Simulation summary

At the optB88-vdW//rev-vdW-DF2 level, the SiBr2Cl2(a) → SiBrCl2(a) + Br(a) step on the C49-TiSi2(021) slab terminated by Si (bulk cell with a < c < b) (remark: not checked against measurements) shows a surface reaction energy ΔE, each adsorbate in its own cell of -1.29 eV.
According to optB88-vdW//rev-vdW-DF2, the reaction OBO* → BO* + O* on Mo(321) (remark: not checked against measurements) has a surface reaction energy ΔE, each adsorbate in its own cell of -0.11 eV.